Computed values

AuSiF6 (P-1) by DFT-r2SCAN => site-averaged Au spin moment (incl. induced contributions) 1 μ_B